DFT results

Compound & Case & Functional & Remark & E$_{ad}$ (negative = bound) [eV] \\
\hline
AlH$_3$(N(CH$_3$)$_3$) on the Mo(110) surface at an I precoverage of 5.3 per nm² & lateral cell area: 1.12 nm² & optB88-vdW//rev-vdW-DF2 & the same calculation in rev-vdW-DF2 missed its lab check on clean surfaces; it may split as it lands & -2.40 \\